According to transition-state theory on optB88-vdW//r²SCAN+rVV10 (no better than guessing on published processes), the initial uptake of MoO2Cl2 after the inhibitor acetylacetone (enol) (100 Pa; a layer with a one-molecule gap in each cell wherever it stays) on Mo(110) (bare) versus the hydroxylated monoclinic ZrO2(-111) surface (4.5 bridging OH groups per nm²) (partial pressure of the precursor: 10 Pa) (remark: r2SCAN+rVV10 missed its lab check on sticking probabilities; first steps on ideal surfaces, not a film's selectivity; the limits are for a further step that takes 1 s or no time; this approach missed its lab check on selectivity; uptake on Mo(110) may be too high; uptake on ZrO2 is rough) has a lower limit of log10 of the uptake rate on Mo(110) over that on ZrO2 (550 °C) of -4.1 and a upper limit of log10 of the uptake rate on Mo(110) over that on ZrO2 (550 °C) of 0.0.